Computed values

| formula | symmetry | theory | result |
|---|---|---|---|
| NaLiB4O7 | Fdd2 | r2SCAN | B_0 67 GPa |
| Sr2Zn2SiN4 | P21/c | r2SCAN | mass density 5.15 g/cm³; energy above the lowest-energy combination of other phases 10 meV per atom; E_coh 4.22 eV/atom |